{"formula": "(100)-oriented Ag2F8PdSn surface", "sg": "P-1", "case": "top layer Ag, then F, from the bulk band edges", "xc": "r2SCAN meta-GGA", "CBM depth below vacuum [eV]": 5.39}
{"formula": "(011)-oriented BaO7SrTa2 surface", "sg": "Immm", "case": "top layer half a layer of Sr, then 2 O, from the bulk band edges", "xc": "HSE06 hybrid DFT", "CBM depth below vacuum [eV]": 3.05}
{"formula": "(100)-oriented HMoO9S2 surface", "sg": "P2_1/c", "case": "top layer O, then O and S, from the bulk band edges", "xc": "r²SCAN+U+rVV10", "CBM depth below vacuum [eV]": 5.46}
{"formula": "(100)-oriented CaMn2O4 marokite surface", "case": "top layer Ca, then O and Mn2O3, from the bulk band edges", "xc": "HSE06 hybrid DFT", "CBM depth below vacuum [eV]": 0.48}
{"formula": "(1-10)-oriented Cd(H2PO3)2·H2O surface", "sg": "P-1", "case": "top layer H (out of HO), then H, O (out of HO) and O, from the bulk band edges", "xc": "r²SCAN+rVV10", "CBM depth below vacuum [eV]": 1.91}
{"formula": "Tl2Te3 (dithallium tritelluride)", "sg": "C2/c", "case": "(100) face, top layer half a layer of Te, then Tl, from the bulk band edges", "xc": "HSE06 hybrid DFT", "CBM depth below vacuum [eV]": 3.85}
{"formula": "(001)-oriented CaP2Si surface", "sg": "P4_12_12", "case": "top layer 2 P, then Ca, from the bulk band edges", "xc": "r2SCAN meta-GGA", "CBM depth below vacuum [eV]": 4.02}
{"formula": "GdY15O24", "sg": "C2", "case": "(110) surface, ending in YO2 over Y2O2, YO2 and Y, from the bulk band edges", "xc": "HSE06 hybrid DFT", "CBM depth below vacuum [eV]": 0.33}
{"formula": "orthorhombic BeSiN2", "sg": "Pna21", "case": "(100) surface, ending in BeSiN2 over BeSiN2, from the bulk band edges", "xc": "HSE06 hybrid DFT", "CBM depth below vacuum [eV]": 0.87}
{"formula": "(011)-oriented CoC8O4F4·4H2O surface", "sg": "P-1", "case": "top layer F, then H, from the bulk band edges", "xc": "r²SCAN+U+rVV10", "CBM depth below vacuum [eV]": 3.27}
{"formula": "(01-12)-oriented AlGa3O6 surface", "sg": "R-3", "case": "top layer 2 O, then 2 Ga, from the bulk band edges", "xc": "r2SCAN meta-GGA", "CBM depth below vacuum [eV]": 4.18}
{"formula": "GeSb4Te6S", "sg": "P-3m1", "case": "(0001) surface, ending in Te over Sb and Te, from the bulk band edges", "xc": "HSE06 hybrid DFT", "CBM depth below vacuum [eV]": 4.18}
{"formula": "(0001)-oriented Ca10F2O24P3V3 surface", "sg": "P-6", "case": "top layer half a layer of Ca, then 3 O and Ca3V3O6F, from the bulk band edges", "xc": "HSE06 hybrid DFT", "CBM depth below vacuum [eV]": 1.86}
{"formula": "(110)-oriented orthorhombic barium metaniobate surface", "sg": "C222_1", "case": "top layer 2 O, then Ba, from the bulk band edges", "xc": "r2SCAN meta-GGA", "CBM depth below vacuum [eV]": 3.03}
{"formula": "Sr4RhO6", "sg": "R-3c", "case": "(02-21) surface, ending in O over O, Sr2O (out of Sr2O2) and O, from the bulk band edges", "xc": "r2SCAN meta-GGA", "CBM depth below vacuum [eV]": 3.77}
{"formula": "Ag2SeO4 (silver selenate)", "sg": "Fddd", "case": "(111) face, top layer Ag, then O, from the bulk band edges", "xc": "HSE06 hybrid DFT", "CBM depth below vacuum [eV]": 4.68}
{"formula": "(241)-oriented AuCdCsS2 surface", "sg": "Cmme", "case": "top layer S, then Cs, from the bulk band edges", "xc": "r²SCAN+rVV10", "CBM depth below vacuum [eV]": 2.26}
{"formula": "SrZr(BO3)2", "sg": "R-3", "case": "(10-14) surface, ending in O over O and SrZrB2O2, from the bulk band edges", "xc": "r2SCAN meta-GGA", "CBM depth below vacuum [eV]": 1.69}
{"formula": "Y2VO4(PO4)", "sg": "I-4m2", "case": "(310) surface, ending in O (out of YVO2) over O, O, YP and O, from the bulk band edges", "xc": "HSE06 hybrid DFT", "CBM depth below vacuum [eV]": 4.00}
{"formula": "Sr6Pt(CN2)2N3", "sg": "P21212", "case": "(110) surface, ending in Sr over N, Sr, N and N, from the bulk band edges", "xc": "HSE06 hybrid DFT", "CBM depth below vacuum [eV]": 1.45}
{"formula": "(010)-oriented MgO3V surface", "sg": "Cmcm", "case": "top layer O, then MgV, from the bulk band edges", "xc": "HSE06 hybrid DFT", "CBM depth below vacuum [eV]": 3.19}
{"formula": "K2H7P3O9", "sg": "P-1", "case": "(001) surface, ending in KO2 over K, from the bulk band edges", "xc": "r2SCAN meta-GGA", "CBM depth below vacuum [eV]": 0.09}
{"formula": "α-SrSiO3", "sg": "C2/c", "case": "(10-1) surface, ending in O over Sr, from the bulk band edges", "xc": "HSE06 hybrid DFT", "CBM depth below vacuum [eV]": 1.58}
{"formula": "(10-1)-oriented O5SiW surface", "sg": "C2/c", "case": "top layer half a layer of SiO, then O, from the bulk band edges", "xc": "r2SCAN meta-GGA", "CBM depth below vacuum [eV]": 6.50}
{"formula": "TeO3 (tellurium trioxide)", "sg": "R-3c", "case": "(11-20) face, top layer 2 O, then O, from the bulk band edges", "xc": "HSE06 hybrid DFT", "CBM depth below vacuum [eV]": 8.41}
{"formula": "CsVF4", "sg": "P2/c", "case": "(010) surface, ending in Cs over Cs and 4 F, from the bulk band edges", "xc": "r²SCAN+U", "CBM depth below vacuum [eV]": 1.72}
{"formula": "(100)-oriented O12Sr4Ti3Zr surface", "sg": "P4/mmm", "case": "top layer Sr4O4, then ZrTi3O8, from the bulk band edges", "xc": "HSE06 hybrid DFT", "CBM depth below vacuum [eV]": 1.39}
{"formula": "(100)-oriented BiNSr2Zn surface", "sg": "P2_1/m", "case": "top layer N, then 2 Sr, from the bulk band edges", "xc": "r²SCAN+rVV10", "CBM depth below vacuum [eV]": 1.58}
{"formula": "Ag3PdF7", "sg": "Cm", "case": "(100) surface, ending in 2 F over F, from the bulk band edges", "xc": "r2SCAN meta-GGA", "CBM depth below vacuum [eV]": 6.38}
{"formula": "(001)-oriented AgCd2InS4 surface", "sg": "Cm", "case": "top layer Cd, then S, from the bulk band edges", "xc": "r²SCAN+rVV10", "CBM depth below vacuum [eV]": 4.71}
{"formula": "(01-12)-oriented CaF6Pd surface", "sg": "R-3", "case": "top layer F, then 2 F, from the bulk band edges", "xc": "HSE06 hybrid DFT", "CBM depth below vacuum [eV]": 6.03}
{"formula": "K3AuO", "sg": "Pm-3m", "case": "(100) surface, ending in half a plane of KAu over K2O, from the bulk band edges", "xc": "HSE06 hybrid DFT", "CBM depth below vacuum [eV]": 1.74}